Calculated properties

* ordered TiTe$_{0.5}$S$_{1.5}$ in Pm, #6: r2SCAN+rVV10 colour CIELAB (L*) 67, colour CIELAB (a*) 1, colour CIELAB (b*) 4, colour CIELAB (C*) 4
* Ni5In3Sn2 in Cmcm: DFT-r2SCAN formation energy -0.20 eV per atom
* CeMnP$_2$O$_8$ in P$\bar{3}$m1, #164: r2SCAN+U nearest neighbours (P–O) 1.53 Å, nearest neighbours (Mn–O) 2.14 Å, nearest neighbours (Ce–O) 2.40 Å
* ZrGaAl in P-6m2: DFT-r2SCAN states at the Fermi level per eV per atom of its element (Zr 4d) 0.46, states at the Fermi level per eV per atom of its element (Ga 4s) 0.005, states at the Fermi level per eV per atom of its element (Ga 4p) 0.070, states at the Fermi level per eV per atom of its element (Al 3p) 0.084
* Ca$_2$Cs$_3$I$_2$Cl$_5$ in I4/mmm, #139: r2SCAN+rVV10 electrons per atom (filled shells, Cs 5p) 6.0, band centre from the valence band top (filled shells, Cs 5p) -6.76 eV, electrons per atom (filled shells, I 5p) 5.7, band centre from the valence band top (filled shells, I 5p) -0.42 eV, electrons per atom (filled shells, Cl 3p) 5.8, band centre from the valence band top (filled shells, Cl 3p) -2.09 eV
* ZnAg$_6$Mg$_5$ in Immm, #71: DFT-r2SCAN interband ε2 (0.5 eV) 61, interband ε2 (0.75 eV) 22, interband ε2 (1 eV) 8.2, interband ε2 (1.25 eV) 5.4, interband ε2 (1.5 eV) 5.6, interband ε2 (2 eV) 16
* Al$_4$ZnCu$_3$Y$_2$ in P$\bar{4}$m2, #115: DFT-r2SCAN nearest neighbours (Cu–Al) 2.37 Å, nearest neighbours (Zn–Al) 2.49 Å, nearest neighbours (Y–Al) 3.14 Å
* Ni7AlSn2As2 in I4/mmm: DFT-r2SCAN interband ε2 (3 eV) 12, interband ε2 (5 eV) 6.6